Simulation summary

We ran DFT-HSE06 on interstitial H in beta-Si3N4 [P63/m] (charge +1) and found that its minimum hydrogen–nitrogen separation r_min is 1.07 Å, its spring constant for stretching between hydrogen and the closest nitrogen atom is 20.9 eV/Å², its 2nd shortest H-N interatomic distance around H is 1.63 Å, its bond-stretching force constant between hydrogen and its 2nd closest nitrogen atom is -2.5 eV/Å², its distance between H and its 3 nearest Si neighbours is 2.19 Å and its H–Si stretching force constant for the 3 nearest Si neighbors is 3.3 eV/Å².